Computed values

RhVO$_4$ (P2$_1$/c); r2SCAN; ΔE$_f$ -1.83 eV atom⁻¹
NaGdSiS$_4$ (Pnma); HSE06; ΔE$_f$ -1.46 eV atom⁻¹